Calculated properties

At the rev-vdW-DF2 level, SiH₂I₂ adsorbed on the PF₃-precovered Si-terminated Mo₃Si(110) surface (3.7 PF₃/nm²) (1.35 nm² cell) (remark: the layer rearranges into a higher form than its reference, and a lower one may exist) shows a d_min(I–Mo), adsorbate I to surface Mo of 2.88 Å, a d_min(Si_ads-Si_surf) of 2.43 Å, a d_min(Si–Mo), adsorbate Si to surface Mo of 2.76 Å, a d_min(H–Mo), adsorbate H to surface Mo of 1.81 Å, a d_max(I-Si) within the adsorbate of 2.69 Å and a d_max(Si-H) within the adsorbate of 1.66 Å.